Task: estimate the PBEsol result for a Ga-on-Sn substitution (Ga_Sn) (site 1 of 2) in Pd12CuSn3 [P4/mmm] (substituted fraction x = 1/6).
Answer: substitution energy 0.28 eV

Q: What does GAM give for a Te-on-S substitution (Te_S) (site 2 of 3) in Cu2ZnSnS3Se [P1] (substituted fraction x = 1/12) (remark: doubtful: it includes the strain energy of another functional's geometry)?
A: The substitution energy is 0.79 eV.

Task: estimate the r²SCAN+rVV10 result for a neutral As antisite on the Al site (As_Al) (site 3 of 6) in InAl6P4As3 [R3m] (42-atom host supercell, chemical potentials taken from the elemental phases).
Answer: formation energy 2.85 eV

Q: What does GAM give for Cs2ZnSnTe4 [I-42m]?
A: The volume is 43.3 Å³/atom.

Task: estimate the HSE06 result for neutral Li in an interstitial position (Li_i) in B5PAs3Sb [R3m] (40-atom supercell).
Answer: calculated widest gap near the Fermi level 1.228 eV and calculated gap between filled and empty levels 0.000 eV

Task: estimate the HISS result for the (100) surface of RbLi2F3 [I4/mmm] (slab thickness = 7.7 Å).
Answer: electron affinity 0.69 eV

Q: What does rVV10 give for TiMoS2SeTe [Pm]?
A: The density of states within about 0.4 eV of the Fermi level is 0.615 states/eV per atom.

Task: estimate the PBEsol result for a Zn-on-Mn substitution (Zn_Mn) in MoMnCo2 [P4/mmm] (substituted fraction x = 1/8).
Answer: density of states within about 0.4 eV of the Fermi level 0.898 states/eV per atom, spin polarisation near the Fermi level -2.47 %, net spin moment of the cell 6.342 μB and largest spin moment on one atom 1.349 μB